Computed values

At the PBEsol level, CoFe (space group Pm-3m) (in tension along [111], other stresses relaxed) (remark: not checked against measurements; in PBEsol an instability sets in before the peak) shows an engineering tensile strain at the peak stress of 27.5 %.